crystal, space group, case, method, remark, result
tetragonal InAlP2, P-4m2, titanium atom occupying an indium lattice site, HSE06, this method missed its lab check, highest stable charge state 1 e; minimum stable charge state -1 e
cubic MgZn3Se4, P-43m, "interstitial carbon, an ordered alloy", DD-RSH-CAM, a lower state may be missing; a charge may not be stable; the guest may have taken a host atom's site; this method missed its lab check, highest stable charge state 4 e
orthorhombic SBT, Cmc21, barium atom occupying a bismuth lattice site, DD-RSH-CAM, this method missed its lab check, highest stable charge state 3 e; minimum stable charge state -1 e
luzonite-type Ga3AlAs4, -, "titanium atom occupying an aluminum lattice site, an ordered alloy", HSE06, this method missed its lab check, highest stable charge state 1 e; minimum stable charge state -1 e